1. trigonal Mg2ZnO3 (P-3m1), (10-10) slab, 10.4 Å film: PBE+D3(BJ) (remark: doubtful: it includes the strain energy of another functional's geometry) specific surface energy 3.06 J/m2
2. tetragonal Sc2S2Se (I-4m2), (100) slab, 11.3 Å film: DFT-PBEsol specific surface energy 0.49 J/m2
3. trigonal NiZnSn2 (P-3m1), (10-10) slab, 10.8 Å film: PET-OMat-S (machine-learned potential) specific surface energy 0.73 J/m2
4. tetragonal Co3Pd2 (I4/mmm), (110) slab, 7.4 Å film: DFT-PBEsol specific surface energy 2.22 J/m2
5. Ti5Te4 (I4/m), (001) surface, 3.7 Å film: optB88-vdW (remark: doubtful: it includes the strain energy of another functional's geometry) specific surface energy 1.00 J/m2
6. NbMo (Cmmm), (100) surface, 8.1 Å film: WC (remark: doubtful: it includes the strain energy of another functional's geometry) specific surface energy 3.23 J/m2
7. trigonal MgCdSSe (P3m1), (11-20) slab, 10.4 Å film: RPBE+D3 (remark: doubtful: it includes the strain energy of another functional's geometry) specific surface energy 0.53 J/m2
8. half-Heusler TiPtGe (F-43m), (110) surface, 10.5 Å film: DFT-PBEsol specific surface energy 2.16 J/m2
9. orthorhombic TiNiSi2 (Pmmn), (100) slab, 5.8 Å film: DFT-PBEsol specific surface energy 1.50 J/m2
10. orthorhombic Lu2InAl2As (Amm2), (010) slab, 8.4 Å film: DFT-PBE specific surface energy 0.62 J/m2
11. wurtzite GaN (P63mc), (10-10) slab, 11.2 Å film: DFT-PBE specific surface energy 1.56 J/m2
12. rhombohedral AuAg3 (R-3m), (11-20) slab, 7.2 Å film: EAM (force field) specific surface energy 1.10 J/m2
13. L11 PtPd (R-3m), (11-20) slab, 5.6 Å film: EAM (force field) specific surface energy 2.19 J/m2
14. GeSiO4 (I41md), (110) surface, 6.5 Å film: DFT (LDA) (remark: doubtful: it includes the strain energy of another functional's geometry) specific surface energy 1.44 J/m2
15. trigonal Hg3STe2 (P3m1), (11-20) slab, 4.5 Å film: DFT-PBEsol specific surface energy 0.11 J/m2
16. rhombohedral Al2O3 (R-3), (11-20) slab, 7.2 Å film: DFT-PBE (remark: doubtful: it includes the strain energy of another functional's geometry) specific surface energy 1.64 J/m2 [lab value: Al2O3 (phase not stated): mean surface energy 0.905 J/m² (face)]
17. Au3CuSn4 (C2/m), (100) surface, 16.1 Å film: PBE+D3 (remark: doubtful: it includes the strain energy of another functional's geometry) specific surface energy 1.19 J/m2
18. monoclinic NiCu2 (C2/m), (100) slab, 3.8 Å film: SevenNet-l3i5 (machine-learned potential) specific surface energy 1.71 J/m2
19. rhombohedral PbSnSTe (R3m), (11-20) slab, 4.3 Å film: DFT-PBEsol specific surface energy 0.23 J/m2
20. PbCdS2 (R-3m), (11-20) surface, 4.0 Å film: DFT-PBEsol specific surface energy 0.27 J/m2
21. monoclinic MgZn3O4 (Cm), (010) slab, 8.1 Å film: DFT-PBEsol specific surface energy 1.14 J/m2
22. trigonal GaAlNAs (P3m1), (11-20) slab, 5.4 Å film: DFT-PBEsol specific surface energy 0.47 J/m2
23. zinc-blende GaP (F-43m), (110) surface, 5.8 Å film: PBE+D3 (remark: doubtful: it includes the strain energy of another functional's geometry) specific surface energy 1.02 J/m2 [lab value: surface energy 1.9 J/m² (zinc-blende, (110) face)]
24. CoNiSi2 (P21), (001) surface, 8.8 Å film: PET-OMAD-S (machine-learned potential) specific surface energy 1.39 J/m2